Calculated properties

r2SCAN+rVV10 run on bare TiN(100), reaction phenol → OPh* + H* (by O-H scission, with the H going to the surface's N), 1.16 nm² cell finished: Bader charge of the reacting Ti atom at the transition state = 1.88 e, Bader charge of the reacting N atom at the transition state = -1.79 e, Bader charge of the reacting O atom at the transition state = -1.24 e, Bader charge of the reacting H atom at the transition state = 0.54 e